Calculated properties

Calculations on Fd-3m Ge(111) on C2/c SrAl4O7(110) with r²SCAN+rVV10 with HSE06 band edges yield a valence band discontinuity ΔEv (positive if higher in Ge) of 3.93 eV and a conduction band discontinuity ΔEc (positive if higher in Ge) of -0.990 eV. Calculations on a bilayer with MoTeS on top of WSe2 with r²SCAN+rVV10 with HSE06 band edges yield a conduction band discontinuity ΔEc (positive if higher in MoTeS) of -1.18 eV. Calculations on RuAl(110)/Mo2C(110) with r²SCAN+rVV10 yield a work of separation of 4.32 J/m2, an effective work of adhesion min(W_sep, 2γ_metal) of 4.32 J/m2, a Young contact angle θY of 53.1 degrees and an equilibrium interfacial distance d0 of 1.88 Å. Calculations on the (012) AgEuCaSi3 surface (Fmmm) with r2SCAN yield a specific surface energy of 1.0 J/m2. Calculations on orthorhombic Li2PdO2(001)/rhombohedral Bi2GeTe4(0001) with r²SCAN+rVV10 with HSE06 band edges yield a valence band discontinuity ΔEv (positive if higher in Li2PdO2) of -0.296 eV and a conduction band discontinuity ΔEc (positive if higher in Li2PdO2) of 2.61 eV. Calculations on hexagonal BeO(11-20)/trigonal CdAs2O6(10-11) with r²SCAN+rVV10 with HSE06 band edges yield a valence band discontinuity ΔEv (positive if higher in BeO) of 0.141 eV and a conduction band discontinuity ΔEc (positive if higher in BeO) of 5.51 eV. Calculations on P21/c Co2Al9(001) on F-43m AlP(100) with r²SCAN+rVV10 with HSE06 band edges (remark: this method failed a lab check: a barrier's change between two metals on one substrate) yield an n-type SBH of 1.00 eV and a p-type SBH of 1.26 eV. With r²SCAN+rVV10, we obtain for hexagonal BN(0001) covered by hexagonal CuS(0001) a minimum atom–atom distance between film and substrate of 2.90 Å. With r²SCAN+rVV10 with HSE06 band edges, we obtain for Im-3m K(100) on Pnna GeAsSe(001) (remark: this method failed a lab check: a barrier's change between two metals on one substrate) an n-type SBH of 0.527 eV and a p-type SBH of 1.75 eV. With r²SCAN+rVV10 with HSE06 band edges, we obtain for Immm Li2PdO2(001) on Fd-3m Si(111), fit 4 a valence band discontinuity ΔEv (positive if higher in Li2PdO2) of -1.02 eV and a conduction band discontinuity ΔEc (positive if higher in Li2PdO2) of 1.11 eV. Calculations on orthorhombic PdSe2(001)/cubic RuS2(100) with r²SCAN+rVV10 with HSE06 band edges yield a valence band discontinuity ΔEv (positive if higher in PdSe2) of 1.27 eV. With r²SCAN+rVV10, we obtain for cubic ScN(100) covered by cubic Cs2PbCl6(100) a work of separation of 0.275 J/m2, a minimum atom–atom distance between film and substrate of 2.76 Å and an interface dipole potential of 0.599 eV. With r²SCAN+rVV10, we obtain for I-42d CuInS2(110) on Pnma La2TiO5(001) a work of separation of 1.19 J/m2, a minimum atom–atom distance between film and substrate of 2.04 Å and an interface dipole potential of 2.12 eV. With r²SCAN+rVV10 with HSE06 band edges, we obtain for Pnnm FeP2(101) on P-3m1 La2O2S(01-11) a valence band discontinuity ΔEv (positive if higher in FeP2) of 1.49 eV and a conduction band discontinuity ΔEc (positive if higher in FeP2) of -0.979 eV. Calculations on orthorhombic RuSb2(101) with a cubic Al(111) overlayer, coincidence cell 2 with r²SCAN+rVV10 with HSE06 band edges (remark: this method failed a lab check: a barrier's change between two metals on one substrate) yield an n-type SBH of 0.402 eV and a p-type SBH of 0.120 eV. With r²SCAN+rVV10, we obtain for monoclinic HfO2(10-1) covered by cubic LiBr(100) a work of separation of 0.735 J/m2, a minimum atom–atom distance between film and substrate of 1.82 Å and an interface dipole potential of -0.182 eV. With r²SCAN+rVV10, we obtain for rhombohedral CaPdF6(01-12) covered by tetragonal MoO2(101) (remark: this method failed a lab check: work of separation) a work of separation of 2.68 J/m2. Calculations on Pm-3m TiIr3(110) on F-43m GaSb(110), fit 2 with r²SCAN+rVV10 with HSE06 band edges (remark: this method failed a lab check: a barrier's change between two metals on one substrate) yield an n-type SBH of 0.553 eV and a p-type SBH of 0.0614 eV. Calculations on Fm-3m MgS(100) on Aea2 Si2CN4(100) with r²SCAN+rVV10 with HSE06 band edges yield a valence band discontinuity ΔEv (positive if higher in MgS) of 0.150 eV and a conduction band discontinuity ΔEc (positive if higher in MgS) of -1.78 eV. Calculations on I-42d CdSiAs2(101) on F-43m InP(110) with r²SCAN+rVV10 yield a work of separation of 0.769 J/m2, a minimum atom–atom distance between film and substrate of 2.41 Å and an interface dipole potential of -0.0151 eV. Calculations on orthorhombic TlF(100)/TiO2(100) [P42/mnm] with r²SCAN+rVV10 with HSE06 band edges yield a valence band discontinuity ΔEv (positive if higher in TlF) of 2.16 eV and a conduction band discontinuity ΔEc (positive if higher in TlF) of 2.28 eV. Calculations on ScOBr on GeI2 with r²SCAN+rVV10 with HSE06 band edges (remark: this method failed a lab check: barrier for holes) yield a valence band discontinuity ΔEv (positive if higher in GeI2) of 1.87 eV. Calculations on cubic Cu3TaS4(110)/cubic Dy2O3(110) with r²SCAN+rVV10 with HSE06 band edges (remark: 4f levels left out) yield a valence band discontinuity ΔEv (positive if higher in Cu3TaS4) of 1.84 eV and a conduction band discontinuity ΔEc (positive if higher in Cu3TaS4) of -0.808 eV. Calculations on orthorhombic GeF2(011) with a cubic PtIn2(110) overlayer with r²SCAN+rVV10 with HSE06 band edges (remark: this method failed a lab check: a barrier's change between two metals on one substrate) yield an n-type SBH of 2.18 eV and a p-type SBH of 2.96 eV. Calculations on rhombohedral TeO3(12-32) with a hexagonal YSi2(10-10) overlayer with r²SCAN+rVV10 with HSE06 band edges (remark: this method failed a lab check: a barrier's change between two metals on one substrate) yield an n-type SBH of -0.270 eV and a p-type SBH of 3.42 eV. Calculations on Pd2Ni (I4/mmm) with r²SCAN+rVV10 yield a r2SCAN+rVV10 work of adhesion to MgO(001) of 1.10 J/m2. Calculations on cubic ZnGa2O4(100) with a cubic CoSi(100) overlayer with r²SCAN+rVV10 with HSE06 band edges (remark: this method failed a lab check: a barrier's change between two metals on one substrate) yield an n-type SBH of 1.13 eV and a p-type SBH of 3.29 eV. With r²SCAN+rVV10, we obtain for cubic Ge(100) covered by tetragonal SrHCl(101), coincidence cell 2 a work of separation of 0.703 J/m2, a minimum atom–atom distance between film and substrate of 1.64 Å and an interface dipole potential of -1.21 eV. Calculations on AlCa3As3 (Pnma) with r²SCAN+rVV10 yield a compression modulus of 52 GPa. With r2SCAN, we obtain for NiGe on Si(001) an areal energy density of the interface of 0.811 J/m2. Calculations on cubic SrS(100) with a cubic Pb(111) overlayer with r²SCAN+rVV10 with HSE06 band edges (remark: this method failed a lab check: a barrier's change between two metals on one substrate) yield an n-type SBH of 1.03 eV and a p-type SBH of 2.38 eV. With r²SCAN+rVV10 with HSE06 band edges, we obtain for orthorhombic Li2PdO2(001) with a cubic ScSe(100) overlayer (remark: this method failed a lab check: a barrier's change between two metals on one substrate) an n-type SBH of 1.35 eV and a p-type SBH of 1.89 eV.